Simulation summary

Q: What does HSE give for the (11-20) facet of GaAlAsP (space group R3m) (top layer GaAlAsP, then GaAlAsP, from the bulk band edges)?
A: The electron affinity (EA) is 3.63 eV.

Q: What does HSE give for Sc3SeBr7 (space group P3m1)?
A: The calculated bandgap in the monolayer limit is 3.68 eV.

Task: estimate the r2SCAN+rVV10 result for the (10-11) facet of EuAu3(CN)6·3H2O (space group P63/mcm) (top layer N (out of N2O), then H (out of EuCHO), C (out of CH), H, a half layer of N, O (out of NO), a half layer of C, N, C, 2.5 Au (out of 3 Au), C, N, a half layer of C, N (out of NO), a half layer of N, H, CH, EuCO (out of EuCHO) and H).
Answer: workfunction 7.05 eV

Q: What does HSE give for Ta at an interstitial site (Ta_i) in alpha-aluminum fluoride (space group R-3c)?
A: The (3+/4+) level relative to the valence band maximum is 3.16 eV, the (3+/4+) level's depth below the conduction band minimum is 7.36 eV, the (2+/3+) level relative to the valence band maximum is 4.72 eV, the (2+/3+) level's depth below the conduction band minimum is 5.80 eV, the (+/2+) level relative to the valence band maximum is 6.12 eV and the (+/2+) level's depth below the conduction band minimum is 4.40 eV.

Q: What does r2SCAN+rVV10 give for the (001) facet of AgCoTe4 (silver cobalt telluride) (space group C2/m) (top layer a half layer of Ag, then Te)?
A: The workfunction is 4.21 eV.

Task: estimate the r2SCAN+rVV10 with HSE06 band edges result for the H vacancy (V_H) in C10H14N8O4S2 (space group P21/c) (4e site (0.43, 0.11, 0.42)).
Answer: (0/+) level relative to the valence band maximum 0.59 eV, (0/+) level's depth below the conduction band minimum 4.40 eV, (-/0) level relative to the valence band maximum 2.73 eV and (-/0) level's depth below the conduction band minimum 2.26 eV

Task: estimate the r2SCAN+U result for the (001) facet of Ca2CrNbO6 (calcium chromium niobium oxide) (space group P21/c) (top layer 2 O, then CrNb, from the bulk band edges).
Answer: VBM depth below vacuum 5.44 eV

Task: estimate the r2SCAN with HSE06 band edges result for the Mg self-interstitial (Mg_i) in rutile magnesium fluoride (space group P42/mnm) (Δμ at the growth limit of lowest defect ΔHf) (remark: further charges may be stable).
Answer: formation energy ΔEf with the Fermi level at the center of the bandgap -1.28 eV

Task: estimate the r²SCAN result for a N–H defect pair (N_O–H_i) in tetragonal germanium dioxide (remark: N_O–H_i(+4) may not be converged).
Answer: metastable (4+/5+) level relative to the valence band maximum -0.86 eV and metastable (3+/4+) level relative to the valence band maximum -0.65 eV

Q: What does r²SCAN give for the (10-2) surface of AgPO3 (space group P21/c) (ending in O over O and AgO, from the bulk band edges)?
A: The electron affinity (EA) is 4.42 eV.

Q: What does r2SCAN with HSE06 band edges give for Gd on Ga's site in Ga2AlN3 (space group Imm2)?
A: The ZPL energy for electron capture by the +1 charge state is 3.50 eV, the Franck–Condon relaxation energy on electron trapping by the +1 charge state is 0.55 eV, the mean phonon energy Eph for capture of an electron by the +1 charge state is 61 meV, the lower bound on the Huang–Rhys factor S for electron capture in charge state +1 is 9.0, the classical barrier height Eb for radiationless electron capture at defect charge +1 is 3.93 eV and the Eem (radiative e⁻ capture, initial charge +1) is 2.95 eV.

Q: What does r2SCAN+rVV10 give for the (001) facet of C12H12Br3N2Sb (space group P-1) (top layer Br, then 2 H, from the bulk band edges)?
A: The VBM depth below vacuum is 5.66 eV.

Q: What does r2SCAN+rVV10 give for the (110) facet of potassium amide (space group P21/m) (top layer H, then H and KN)?
A: The onset of empty surface states below the bulk CB edge is 0.36 eV and the mean tensile surface stress (τ11 + τ22)/2 is 0.1 N/m.

Q: What does HSE give for Ga on Li's site in K2LiGaF6 (space group Fm-3m) (remark: further charges may be stable)?
A: The (0/2+) level relative to the valence band maximum is 6.04 eV and the (0/2+) level's depth below the conduction band minimum is 2.99 eV.

Q: What does r2SCAN+rVV10 give for a small hole polaron in Zr2SeS3 (space group C2/m) (remark: no self-trapped carrier was found)?
A: The EST is 0.00 eV.

Q: What does r²SCAN give for the (111) facet of parkerite (Ni3Bi2S2) (top layer a half layer of Ni, then S)?
A: The workfunction is 4.45 eV.

Task: estimate the r²SCAN result for a Ca–Nb defect pair (Ca_Zr–Nb_Zr) in baddeleyite (zirconia) (remark: the host may rearrange around Ca_Zr–Nb_Zr(+1)).
Answer: (-/+) level relative to the valence band maximum 0.31 eV

Task: estimate the r2SCAN+U result for the (10-2) facet of BaFe2(SeO3)4 (space group P2/c) (top layer a half layer of Fe, then Se).
Answer: magnetic moment within the atomic spheres of the uppermost Fe atoms 3.81 μ_B

Task: estimate the r2SCAN+rVV10 result for the (112) facet of Ag2CdGeTe4 (space group I-4) (top layer Te, then Ag2CdGe and, on the other side, top layer 3 Te, then Ag2CdGe).
Answer: average surface formation energy 0.50 J m⁻² and mean surface stress (fxx + fyy)/2 (tension positive) -0.1 N/m

Q: What does DD-RSH-CAM give for interstitial F in rutile TiO2 (space group P42/mnm)?
A: The (-/+) level relative to the valence band maximum is 2.42 eV and the (-/+) level's depth below the conduction band minimum is 1.66 eV.

Task: estimate the r²SCAN result for dilute-limit Y incorporation in full-Heusler Co2MnAl (remark: it replaces Mn).
Answer: dissolution enthalpy under solute-saturated conditions 2.04 eV, volume change 13.3 Å³ per solute atom and impurity moment μ_imp -0.2 μ_B

Q: What does r2SCAN with HSE06 band edges give for an In substitutional on Ge (In_Ge) in GeSi7 (space group P-43m)?
A: The (-/0) level relative to the valence band maximum is 0.05 eV and the (-/0) level's depth below the conduction band minimum is 0.92 eV.

Q: What does HSE give for In on Si's site next to Pt on Si's site in diamond cubic Si (space group Fd-3m)?
A: The (0/+) level relative to the valence band maximum is 0.42 eV, the (0/+) level's depth below the conduction band minimum is 0.73 eV, the (-/0) level relative to the valence band maximum is 0.71 eV and the (-/0) level's depth below the conduction band minimum is 0.43 eV.

Q: What does HSE give for a Cl substitutional on O (Cl_O) in Cu2WO4 (copper tungsten oxide) (space group P-1) (Wyckoff position 2i (0.49, 0.45, 0.66))?
A: The (0/+) level relative to the valence band maximum is 0.94 eV, the (0/+) level's depth below the conduction band minimum is 1.40 eV, the (-/0) level relative to the valence band maximum is 1.86 eV and the (-/0) level's depth below the conduction band minimum is 0.47 eV.

Task: estimate the r²SCAN result for the (101) surface of ZnMo2O7 (space group P21) (ending in O over O and Mo).
Answer: surface energy γ 0.26 J m⁻²

Task: estimate the HSE result for Nb on Te's site in Ba4Nb2TeO12 (space group R3m).
Answer: (-/+) level relative to the valence band maximum 0.86 eV and (-/+) level's depth below the conduction band minimum 3.57 eV

Q: What does r²SCAN give for a dilute B substitutional on Ge (B_Ge) in L12 Fe3Ge (remark: with a chemical potential of -0.2 eV for the replaced atom)?
A: The E_sol relative to the pure solute element is 1.16 eV.

Q: What does r2SCAN with HSE06 band edges give for a K substitutional on Ba (K_Ba) in 9R perovskite barium metasilicate (on the 6c site with fractional coordinates (0, 0, 0.21)) (remark: further charges may be stable)?
A: The ZPL energy for electron capture by the 0 charge state is 4.40 eV, the Franck–Condon relaxation energy on electron trapping by the 0 charge state is 1.36 eV, the mean phonon energy Eph for capture of an electron by the 0 charge state is 80 meV, the lower bound on the Huang–Rhys factor S for electron capture in charge state 0 is 17.0, the classical barrier height Eb for radiationless electron capture at defect charge 0 is 1.70 eV and the Eem (radiative e⁻ capture, initial charge 0) is 3.04 eV.

Task: estimate the r²SCAN result for the (010) facet of Cu2ZnGeTeS3 (space group Cm) (top layer Cu, then S, from the bulk band edges).
Answer: electron affinity (EA) 5.06 eV

Task: estimate the r2SCAN with HSE06 band edges result for a La substitutional on Ba (La_Ba) in Ba4B2ON4 (space group Cmce) (Wyckoff position 8f (0, 0.19, 0.31)) (remark: further charges may be stable).
Answer: number of unpaired electrons (q = +1) 0.00 and number of unpaired electrons (q = 0) 1

Q: What does HSE give for a Si–vacancy defect pair (Si_Al–V_Al) in theta-alumina (remark: the host may rearrange around Si_Al–v_Al(0); the host may rearrange around Si_Al–v_Al(-1))?
A: The (-/0) level relative to the valence band maximum is 1.23 eV and the (-/0) level's depth below the conduction band minimum is 5.34 eV.

Q: What does r2SCAN with HSE06 band edges give for a Se antisite on the Ga site (Se_Ga) in GaPSeS3 (space group P1)?
A: The number of unpaired electrons (q = +1) is 0.00, the number of unpaired electrons (q = 0) is 1 and the number of unpaired electrons (q = -1) is 0.00.